DFT results

Calculations on the reaction [C6H6N]* + Ru(EtCp)2 → EtCp* + [C6H6N]Ru(EtCp) (Ru(EtCp)2 = bis(ethylcyclopentadienyl)ruthenium) at a full inhibitor layer of aniline (bound by aniline + OH* → C6H6N* + H2O; 4.2 per nm²) on amorphous HfO₂ surface with an OH density of 6.7 nm⁻² (surface cell area 1.19 nm²) with optB88-vdW//r²SCAN+rVV10 (remark: not checked against measurements; from a constrained structure, not a true saddle; one patch of a glass that a learned potential made) yield a TS energy relative to separated reactants of 4.70 eV and an activation energy from the adsorbed state of 5.70 eV. Calculations on HfNi₂Si₂ in No. 139 with r²SCAN + Boltzmann transport with electron-phonon scattering (remark: this method missed its lab check on Hall coefficients for a constant mean free path) yield an ordinary Hall coefficient R_0 at 295 K in a weak field parallel to a (negative for electron-like carriers) of 0.709 ×10⁻¹⁰ m³/C, an ordinary Hall resistivity per unit field ρ_H/B at 295 K for weak B along c (negative for electron-like conduction) of 0.354 ×10⁻¹⁰ m³/C, an ordinary Hall effect (OHE) coefficient averaged over orientations at 295 K (weak field, negative for electrons) of 0.591 ×10⁻¹⁰ m³/C and a 295 K Hall mobility calculated from directional means (phonon scattering only) of 5.0 cm²/Vs. Calculations on CH₃OH* dissociation to CH₃O* + H* at the (0001) surface of cobalt with harmonic transition-state theory on r²SCAN+rVV10//rev-vdW-DF2 (remark: the same calculation in rev-vdW-DF2 missed its lab check on barriers) yield a log10 of the rate constant of the forward reaction in s⁻¹ at 200 °C of 6.5, a log10 of the rate constant of the forward reaction in s⁻¹ at 300 °C of 7.6, a log10 of the rate constant of the forward reaction in s⁻¹ at 400 °C of 8.4, a log10(k_rev/s⁻¹) at 300 °C, per site at unit coverages of -1.4 and a log10 γ at 300 °C, γ = reaction probability per gas-surface collision of -2.6. Calculations on wurtzite AlN with Sc on 25% of the cation sites ((0001) film at -3% biaxial strain, one quasi-random Al36Sc12N48 cell) with r²SCAN+rVV10 (remark: this method missed its lab check) yield a thickness-extensional coupling factor squared, k_t² of 5.8 %. With r²SCAN-D4//ωB97X-D3(BJ), we obtain for the electron-induced ion-pair dissociation of gaseous TaCl₄(NSi₂H₆) into the TaCl₄⁻ anion and a rearranged NSi₂H₆⁺ cation (remark: not checked against measurements; a ground state's spin is unsure) a thermochemical threshold E_th(0 K) of 8.09 eV. Calculations on Ge_In at the ISF on the (111) plane in indium phosphide in No. 216 (charge state +1, relative to its bulk site on the lower-energy side of the polar fault) with r²SCAN (VASP) (remark: not checked against measurements; uncertain by about 0.005 eV from the potential step across the fault) yield a site energy at 0.4 Å from the fault center toward the cation face (hexagonal stacking) of 0.033 eV, a relative defect energy ΔE at a hexagonal (h) site 3.0 Å from the fault mid-plane towards the anion-polar face of 0.054 eV, a site energy ΔE in a cubic stacking environment, 3.9 Å from the centre of the planar defect towards the cation-terminated face of -0.001 eV and a site energy ΔE in a cubic stacking environment, 10.7 Å from the centre of the planar defect towards the cation-terminated face of 0.000 eV. With PBE0-D3(BJ)//ωB97X-D3(BJ), we obtain for the reactant-side complex (gas-phase protolysis, HfF₄ + HCOOH → Hf(HCOO)F₃ + HF) (2S+1 = 1) (remark: not checked against measurements) a ΔH(298 K) relative to separated reactants of -92.7 kJ/mol. With ωB97M-V//ωB97X-D3(BJ), we obtain for the gas-phase dissociative ionization e⁻ + InCl2(NH3) → InCl(NH3) + Cl⁺ + 2 e⁻ (remark: not checked against measurements) a thermochemical threshold E_th(0 K) of 15.32 eV. With r²SCAN+rVV10, we obtain for GaMe3 adsorbed on Si0.5Ge0.5(100)-(2×1), with one Cl on each dimer atom (coverage 0.82 per nm², intact) (remark: not checked against measurements; one random arrangement of the alloy; at best metastable, as a reacted form is lower in r2SCAN+rVV10) a ΔE_ads (negative means binding) of -0.39 eV. With LAK ΔSCF on r²SCAN geometries, we obtain for an In atom (with a share of the trapped electrons; neighbours O at 2.12, 2.16, 2.21 and 2.24 Å; nearest metal Ga at 2.77 Å; 2.04 Å from the defect) at an O vacancy (charge 0; the missing O was bonded to 2 In, 1 Ga and 1 Zn; nearest metals Ga at 1.3 Å, In at 2.0 Å, In at 2.4 Å, Zn at 2.5 Å and In at 3.5 Å) in amorphous In-Ga-Zn oxide (In:Ga:Zn = 4:1:1) (remark: not checked against measurements; a learned potential made the glass) an In 3d core-level binding energy shift relative to the In average in the defect-free film of -0.38 eV. Calculations on Hf₀.₅Zr₀.₅O₂:Ca (3.12 cat%) in the monoclinic P21/c phase with compensating V_O on 1.56% of sites (polar-phase (111) in-plane lattice, ε_∥ = +3%, this phase in its lowest-energy epitaxial orientation, single quasirandom Zr₁₆Hf₁₅CaO₆₃ supercell) with HSE06 on r²SCAN+rVV10 geometries (remark: not checked against measurements) yield a calculated band gap E_g (counting any defect levels) of 5.2 eV. With r²SCAN+rVV10, we obtain for Ti-doped zinc-blende Al₀.₇₅Sc₀.₂₅N (18.8% of cation sites) with 6.25% compensating cation vacancies (no applied stress, one SQS realization with cell contents Al₂₄Sc₁₂Ti₉N₄₈) an average effective coordination number of N of 3.5 and an average bond length l_av of N of 1.938 angstrom.